Computed values

| compound | case | theory | remark | E_bind (>0 = bound) relative to free CH₃•, charge 0 before and after [eV] | binding energy (positive if bound) relative to a free CH₃ radical, Fermi level at the VBM of Si₀.₇₅Ge₀.₂₅ [eV] | E_b (>0 bound, free CH₃ radical reference) at midgap E_F of Si₀.₇₅Ge₀.₂₅ [eV] | energy released on binding a free CH₃ radical, E_F at the CBM of Si₀.₇₅Ge₀.₂₅ [eV] |
|---|---|---|---|---|---|---|---|
| a Si dangling bond (backed by two O and one Si) with added CH3 near the interface of SiO2 on Si0.75Ge0.25(110) strained to Si | 1.4 Å into the amorphous SiO2 from interface 1 | DFT (r2SCAN) | one site in one model; the site was built around H, so may be tight; a lower structure may be missing; not checked against measurements | 3.19 | 3.14 | 3.19 | 3.19 |